In5Cu2La in Immm was studied in r²SCAN, where its ε_2^inter(3 eV) equals 15 and its ε_2^inter(5 eV) equals 4.5.

Within r²SCAN, SrCo2Si in R-3m is found to have an ε_2^inter(3 eV) of 9.2 and an ε_2^inter(5 eV) of 4.4.

InRhLa2 in Cmcm was studied in r²SCAN, where its ε_2^inter(3 eV) equals 12 and its ε_2^inter(5 eV) equals 8.0.

Ru4Cu3NaO12 in Im-3 was studied in r2SCAN+U, where its ε_2^inter(3 eV) equals 6.7 and its ε_2^inter(5 eV) equals 6.6.

AgAcLiGe2 in I-4m2 was studied in r²SCAN, where its ε_2^inter(0.5 eV) equals 12, its ε_2^inter(0.75 eV) equals 19, its ε_2^inter(1 eV) equals 24, its ε_2^inter(1.25 eV) equals 20, its ε_2^inter(1.5 eV) equals 19 and its ε_2^inter(2 eV) equals 12.

Ga5RuZr in P4/mmm was studied in r²SCAN, where its ε_2^inter(3 eV) equals 15 and its ε_2^inter(5 eV) equals 11.

AlAg2Sc2 in Cmmm was studied in r²SCAN, where its ε_2^inter(0.5 eV) equals 80, its ε_2^inter(0.75 eV) equals 54, its ε_2^inter(1 eV) equals 45, its ε_2^inter(1.25 eV) equals 28, its ε_2^inter(1.5 eV) equals 20 and its ε_2^inter(2 eV) equals 15.

AlPdTi2 in P4/mmm was studied in r²SCAN, where its ε_2^inter(0.5 eV) equals 81, its ε_2^inter(0.75 eV) equals 48, its ε_2^inter(1 eV) equals 31, its ε_2^inter(1.25 eV) equals 23, its ε_2^inter(1.5 eV) equals 20 and its ε_2^inter(2 eV) equals 16.

Within r2SCAN+rVV10, CuLa2BaS4 in Cmcm is found to have an ε_2^inter(3 eV) of 3.8 and an ε_2^inter(5 eV) of 5.1.

Within r²SCAN, ZnMgLa in P-6m2 is found to have an ε_2^inter(0.5 eV) of 65, an ε_2^inter(0.75 eV) of 57, an ε_2^inter(1 eV) of 48, an ε_2^inter(1.25 eV) of 35, an ε_2^inter(1.5 eV) of 33 and an ε_2^inter(2 eV) of 18.

Ir2CuZn8 in Immm was studied in r²SCAN, where its ε_2^inter(3 eV) equals 11 and its ε_2^inter(5 eV) equals 7.6.

Al3Ru4Sc2 in P-3m1 was studied in r²SCAN, where its ε_2^inter(3 eV) equals 14 and its ε_2^inter(5 eV) equals 13.

GaCo2Y in R-3m was studied in r²SCAN, where its ε_2^inter(0.5 eV) equals 38, its ε_2^inter(0.75 eV) equals 24, its ε_2^inter(1 eV) equals 23, its ε_2^inter(1.25 eV) equals 22, its ε_2^inter(1.5 eV) equals 20 and its ε_2^inter(2 eV) equals 18.

Cu2Hf4AsP in Pm was studied in r²SCAN, where its ε_2^inter(0.5 eV) equals 37, its ε_2^inter(0.75 eV) equals 30, its ε_2^inter(1 eV) equals 20, its ε_2^inter(1.25 eV) equals 16, its ε_2^inter(1.5 eV) equals 14 and its ε_2^inter(2 eV) equals 13.

LaNiAl in Pnma was studied in r²SCAN, where its ε_2^inter(0.5 eV) equals 52, its ε_2^inter(0.75 eV) equals 51, its ε_2^inter(1 eV) equals 38, its ε_2^inter(1.25 eV) equals 40, its ε_2^inter(1.5 eV) equals 35 and its ε_2^inter(2 eV) equals 21.

Sc6As2SeS3 in C2/m was studied in r²SCAN, where its ε_2^inter(0.5 eV) equals 48, its ε_2^inter(0.75 eV) equals 14, its ε_2^inter(1 eV) equals 7.0, its ε_2^inter(1.25 eV) equals 4.6, its ε_2^inter(1.5 eV) equals 3.3 and its ε_2^inter(2 eV) equals 3.8.

Au2Pt4La3 in C2/m was studied in r²SCAN, where its ε_2^inter(0.5 eV) equals 53, its ε_2^inter(0.75 eV) equals 30, its ε_2^inter(1 eV) equals 21, its ε_2^inter(1.25 eV) equals 17, its ε_2^inter(1.5 eV) equals 15 and its ε_2^inter(2 eV) equals 17.

Within r²SCAN, Hf2ZrCoCu2Al3 in Amm2 is found to have an ε_2^inter(0.5 eV) of 60, an ε_2^inter(0.75 eV) of 38, an ε_2^inter(1 eV) of 35, an ε_2^inter(1.25 eV) of 26, an ε_2^inter(1.5 eV) of 24 and an ε_2^inter(2 eV) of 20.

Be4TcTi in F-43m was studied in r²SCAN, where its ε_2^inter(0.5 eV) equals 19, its ε_2^inter(0.75 eV) equals 37, its ε_2^inter(1 eV) equals 15, its ε_2^inter(1.25 eV) equals 13, its ε_2^inter(1.5 eV) equals 19 and its ε_2^inter(2 eV) equals 36.

Within r²SCAN, AlCuTi4N2 in P-6m2 is found to have an ε_2^inter(3 eV) of 14 and an ε_2^inter(5 eV) of 12.

La2NiBi4 in P-4m2 was studied in r2SCAN+rVV10, where its ε_2^inter(0.5 eV) equals 82, its ε_2^inter(0.75 eV) equals 45, its ε_2^inter(1 eV) equals 22, its ε_2^inter(1.25 eV) equals 13, its ε_2^inter(1.5 eV) equals 8.9 and its ε_2^inter(2 eV) equals 7.9.

Zr4InTe8 in R-3m was studied in r2SCAN+rVV10, where its ε_2^inter(3 eV) equals 7.1 and its ε_2^inter(5 eV) equals 9.6.

Bi4Rh6Sr in P-6m2 was studied in r²SCAN, where its ε_2^inter(0.5 eV) equals 42, its ε_2^inter(0.75 eV) equals 31, its ε_2^inter(1 eV) equals 33, its ε_2^inter(1.25 eV) equals 30, its ε_2^inter(1.5 eV) equals 26 and its ε_2^inter(2 eV) equals 23.

Within r2SCAN+rVV10, NiTeS in P3m1 is found to have an ε_2^inter(3 eV) of 8.2 and an ε_2^inter(5 eV) of 4.7.

Ga4Pd4Zr3 in Immm was studied in r²SCAN, where its ε_2^inter(3 eV) equals 12 and its ε_2^inter(5 eV) equals 11.

Within r²SCAN, Ga2Cu2Hf in I4/mmm is found to have an ε_2^inter(3 eV) of 11 and an ε_2^inter(5 eV) of 11.

Ag2SrBaO4 in I4/mmm was studied in r²SCAN, where its ε_2^inter(3 eV) equals 1.5 and its ε_2^inter(5 eV) equals 2.1.

InPt2Ca8 in C2/m was studied in r²SCAN, where its ε_2^inter(3 eV) equals 4.4 and its ε_2^inter(5 eV) equals 4.4.

Within r²SCAN, Ag3Mg9Sr in C2/m is found to have an ε_2^inter(3 eV) of 5.7 and an ε_2^inter(5 eV) of 1.6.

Within r²SCAN, Ga2Mg2Ca in C2/m is found to have an ε_2^inter(3 eV) of 13 and an ε_2^inter(5 eV) of 4.4.

ScTi2Zn3 in P4/mmm was studied in r²SCAN, where its ε_2^inter(3 eV) equals 12 and its ε_2^inter(5 eV) equals 6.3.

SnFe4Zr in F-43m was studied in r²SCAN, where its ε_2^inter(0.5 eV) equals 53, its ε_2^inter(0.75 eV) equals 44, its ε_2^inter(1 eV) equals 27, its ε_2^inter(1.25 eV) equals 34, its ε_2^inter(1.5 eV) equals 42 and its ε_2^inter(2 eV) equals 30.